Simulation summary

* MoTiNb2N4 (P-3m1, #164), (2,2) superlattice: DFT (PBE) N(E) within ~0.4 eV of E_F 0.499 states/eV per atom
* VTaCN (P3m1, #156): DFT (PBEsol) N(E) within ~0.4 eV of E_F 0.598 states/eV per atom
* ZrNbCN (P4mm), 4 + 4 superlattice: DFT (r2SCAN) N(E) within ~0.4 eV of E_F 0.340 states/eV per atom
* Ta2Zr2Si3Ge (Pm, #6): rev-vdW-DF2 N(E) within ~0.4 eV of E_F 0.488 states/eV per atom
* Ti2ZrHfGe4 (Pmm2, #25), (2,2) superlattice: DFT-LDA N(E) within ~0.4 eV of E_F 0.501 states/eV per atom
* CuNiCo (P3m1, #156): DFT (PBE) N(E) within ~0.4 eV of E_F 1.048 states/eV per atom, spin polarization ratio near the Fermi energy -62.59 %, largest local spin magnetic moment μ_spin 1.633 Bohr magnetons
* NbTaAsP (Pmm2, #25), (1,1) superlattice: DFT (r2SCAN) N(E) within ~0.4 eV of E_F 0.216 states/eV per atom
* Nb2ZrHfN4 (Pmm2, #25), (1,1) superlattice: DFT (r2SCAN) N(E) within ~0.4 eV of E_F 0.367 states/eV per atom